orthorhombic BaTeS₂ (Imm2) by r2SCAN+rVV10 and r2SCAN (remark: signs depend on the cell's orientation) => e15 -0.01 C m⁻², e24 0.17 C m⁻², e31 -0.29 C m⁻², e32 0.61 C m⁻², e33 0.22 C m⁻²
α-KYW₂O₈ by r2SCAN => highest longitudinal-optic (LO) polar mode frequency 945 1/cm
monoclinic C₂H₄AgN₅O₅ (Cc) by r2SCAN => powder d_eff 2.41 pm/V, largest second-harmonic generation d coefficient for all-parallel polarisations 4.64 pm/V, Miller's delta 0.365 pm/V
rhombohedral Bi₂Se₂S (R-3m), at 300 kelvin by r2SCAN+rVV10 => median heat-carrier speed in the least thermally conductive direction 1.3 km/s, median lifetime of heat-carrying phonons along the direction of lowest thermal conductivity 87 ps
LaCoTeO6 (P312) by r2SCAN+U => maximum TSM electromechanical coupling k² 3.1 %, maximum effective transverse piezoelectric coefficient e31,f 0.76 C m⁻², maximum energy harvesting figure of merit 4.7 GPa
nickelaustinite (CaNi(AsO₄)(OH)), at 600 kelvin by r2SCAN+U => 3rd-order/2nd-order force ratio in percent for thermal displacements with classical statistics 24, 4ph percentage of the scattering rate of heat-carrying modes 12, Wigner coherence term as a percentage of total κL 32
rhombohedral Cu₃VTe₃S (R3m) by r2SCAN => maximum longitudinal piezoelectric stress coefficient 0.21 C m⁻², maximum longitudinal piezoelectric coefficient d33* 4.6 pC/N, largest shear component of the piezoelectric strain tensor 6.6 pC/N, hydrostatic charge coefficient dh (absolute value) 1.5 pC/N, piezoelectric voltage constant g33 maximized over crystal orientation 53.3 mV m/N, highest thickness coupling coefficient k_t² 0.9 %
orthorhombic KNaTe (Pnma) by r2SCAN+rVV10 and r2SCAN => wavenumber of the most intense infrared band 107 1/cm, intensity of the strongest infrared line 59.7 km/mol, total IR intensity 306 km/mol, highest longitudinal-optic (LO) polar mode frequency 191 1/cm
orthorhombic CaBi₂ (Cmcm) by r2SCAN+rVV10 => Ca root mean square displacement (1D RMSD) at 298 K 0.124 Å, Bi root mean square displacement (1D RMSD) at 298 K 0.118 Å
orthorhombic Hg(NH₂)Cl (Pmma), free holes by r2SCAN + spin-orbit coupling => largest ratio of power factor to scattering time at 300 K 13 ×10¹⁰ W/(m K² s), largest ratio of power factor to scattering time at 600 K 32 ×10¹⁰ W/(m K² s), largest ratio of power factor to scattering time at 900 K 48 ×10¹⁰ W/(m K² s)
Ba8Zr3Sb4O24 (I4/mmm) by r2SCAN => vibrational free energy at 50 K 57 meV/atom, vibrational free energy at 100 K 55 meV/atom, vibrational free energy at 200 K 43 meV/atom, vibrational free energy at 298 K 22 meV/atom, vibrational free energy at 600 K -77 meV/atom, vibrational free energy at 1000 K -266 meV/atom
Cu2CdSiSe2S2 (C2), electrons by r2SCAN + spin-orbit coupling => largest ratio of power factor to scattering time at 300 K 1.6 ×10¹⁰ W/(m K² s), largest ratio of power factor to scattering time at 600 K 4.3 ×10¹⁰ W/(m K² s), largest ratio of power factor to scattering time at 900 K 12 ×10¹⁰ W/(m K² s)
BiIn2S4 (Imma), electrons by r2SCAN + spin-orbit coupling (remark: The undoped crystal's own electrons and holes change the coefficient by 10 μV/K or more up to 10²¹ per cm³ at 300 K, up to 10²¹ at 600 K and up to 10²¹ at 900 K, and the second set's often at heavier doping and lower temperature too. Those values hang on the overlap, and on giving electrons and holes the same relaxation time. r2SCAN can close a real gap. HSE06 gives these bands no gap) => S at carrier concentration 1e+18 cm⁻³ and T = 900 K -9 μV K⁻¹, S at carrier concentration 1e+19 cm⁻³ and T = 900 K -9 μV K⁻¹, S at carrier concentration 1e+20 cm⁻³ and T = 900 K -9 μV K⁻¹, S at carrier concentration 1e+21 cm⁻³ and T = 900 K -4 μV K⁻¹
tetragonal BaAg₂Hg₂O₄ (P4/nbm), conduction electrons by r2SCAN + spin-orbit coupling => S at carrier concentration 1e+18 cm⁻³ and T = 900 K -499 μV K⁻¹, S at carrier concentration 1e+19 cm⁻³ and T = 900 K -304 μV K⁻¹, S at carrier concentration 1e+20 cm⁻³ and T = 900 K -137 μV K⁻¹
rhombohedral SiAsTe₃ (R-3) by r2SCAN+rVV10 => first moment of the normalized silicon partial phonon density of states 327 1/cm, first moment of the normalized arsenic partial phonon density of states 110 1/cm, first moment of the normalized tellurium partial phonon density of states 96 1/cm
1T-Gd2CCl2 (P-3m1), at 600 K by r2SCAN+rVV10 => frequency at 50% cumulative lattice thermal conductivity for 100 nm grains 64 1/cm, frequency at 90% cumulative lattice thermal conductivity for 100 nm grains 180 1/cm